Calculated properties

PBE+D3(BJ) run on GeSiO₄ (space group C222₁), nitrogen incorporated on the oxygen sublattice (site 1 of 2), 12.5% N substitution finished: net spin moment of the cell = 1 μB, largest spin moment on one atom = 0.932 μB
GGA-PBEsol run on In₂GaN₃ (space group Imm2), neutral hydrogen interstitial defect, supercell of 30 atoms finished: largest shift of a host atom = 0.566 Å
r²SCAN run on HfSSe (space group P3m1), sheet, 2L (remark: doubtful) finished: electron affinity = 5.11 eV
revPBE run on CrHf2CN2 (space group P3m1), Pb substituting for Hf (next to 3 C and 3 N), 25% Pb finished: density of states within about 0.4 eV of the Fermi level = 0.229 states/eV per atom, spin polarisation near the Fermi level = 19.94 %, net spin moment of the cell = 4.66 μB, largest spin moment on one atom = 2.386 μB
revPBE run on In₂GaP₂As (space group Imm2), (100) slab, film 8.2 angstroms in thickness finished: ionization potential = 5.02 eV
GGA-PBEsol run on Ni₂ZnGa (space group P4/mmm), (110) slab, film 8.1 angstroms in thickness finished: density of states within about 0.2 eV of the Fermi level = 0.538 states/eV per atom
r2SCAN+rVV10 run on VSnSe4 (space group C2/m), sheet, 2 layers finished: density of states within about 0.2 eV of the Fermi level = 0.461 states/eV per atom, largest spin moment on one atom = 1.369 μB
GGA-PBE run on TiSiC2 (space group P3m1), neutral Ti vacancy (site 3 of 4), 48-atom cell (remark: doubtful: the moment doesn't fit the electron count, so bands are partly filled on this k-mesh) finished: net spin moment of the cell = 1.36 μB, largest spin moment on one atom = 0.217 μB
GGA-PBE run on Au₃Cu₃In₂Sn (space group P3m1) finished: density of states within about 0.4 eV of the Fermi level = 0.362 states/eV per atom
GGA-PBE run on TiCoNiAl (space group P4mm), tungsten incorporated on the titanium sublattice, 12.5% W substitution finished: lattice constant a = 2.827 Å, mean distance from the doped site to its 14 nearest neighbours = 2.735 Å, change in volume per atom = -1.329 %
PET-OMAD-S (machine-learned potential) run on titanium monoaluminide (space group P6̄m2) finished: formation energy = -0.24 eV/atom [expt.: TiAl (P4/mmm): formation enthalpy = -72.8 kJ/mol (298 K)]
HSE06@PBE run on cubic zinc monosulfide finished: theoretical widest gap near the Fermi level = 3.589 eV, theoretical gap between filled and empty levels = 3.589 eV [expt.: band gap = 3.6 eV (sphalerite, at Γ)]